First-principles data

We ran GGA-PBEsol on AgRu (space group P4/mmm, tetragonal) and found that its spectral reflectance at 589 nm is 71.91 %, its refractive index at 589 nm is 2.320, its extinction coefficient at 589 nm is 4.692, its refractive index at 193 nm is 1.089 and its extinction coefficient at 193 nm is 1.768.
When Ag3GeS4 (space group Pmn21, orthorhombic) is calculated with r2SCAN meta-GGA, the spectral reflectance at 589 nm is 12.99 %, the refractive index at 589 nm is 2.109, the extinction coefficient at 589 nm is 0.169, the refractive index at 193 nm is 2.265 and the extinction coefficient at 193 nm is 1.358.
When aluminum (space group Pa-3, cubic) is calculated with GGA-PBEsol, the spectral reflectance at 589 nm is 94.41 %, the refractive index at 589 nm is 0.759, the extinction coefficient at 589 nm is 7.157, the refractive index at 193 nm is 0.087 and the extinction coefficient at 193 nm is 2.159. In experiments on Al (Fm-3m), the refractive index is 1.38 (at 1500 nm, 298 K).
We ran r2SCAN meta-GGA on Pb2ZnSnS4 (space group Pmm2) and found that its spectral reflectance at 589 nm is 39.62 %, its refractive index at 589 nm is 3.901, its extinction coefficient at 589 nm is 1.351, its refractive index at 193 nm is 1.212 and its extinction coefficient at 193 nm is 1.883.
When CsRbLa2O4 (space group P-6m2, hexagonal) ([1-100] axis strained by -3%, remaining dimensions unchanged) is calculated with HSE06+BSE, the spectral reflectance at 589 nm is 12.03 % and the refractive index at 589 nm is 2.062.
We ran GGA-PBEsol on PbNiBiF (space group P4/nmm, tetragonal) (under uniaxial strain of +0.75% in the [001] direction) and found that its spectral reflectance at 589 nm is 49.41 %, its refractive index at 589 nm is 2.818, its extinction coefficient at 589 nm is 2.776, its refractive index at 193 nm is 0.997 and its extinction coefficient at 193 nm is 1.887.
We ran GGA-PBEsol on CdPb3SSe3 (space group Immm, orthorhombic) (Imm2 atomic arrangement with 42% mixed pairs) and found that its spectral reflectance at 589 nm is 53.14 %, its refractive index at 589 nm is 5.351, its extinction coefficient at 589 nm is 2.311, its refractive index at 193 nm is 1.188 and its extinction coefficient at 193 nm is 1.564.
We ran r²SCAN+D3(BJ) on 1T-TiSe2 (space group P-3m1) (-0.75% uniaxial strain along [1-100]) and found that its spectral reflectance at 589 nm is 37.44 %, its refractive index at 589 nm is 2.051, its extinction coefficient at 589 nm is 1.951, its refractive index at 193 nm is 1.070 and its extinction coefficient at 193 nm is 1.644. As measured, unstrained TiSe2 (P-3m1) has a refractive index of 5.92.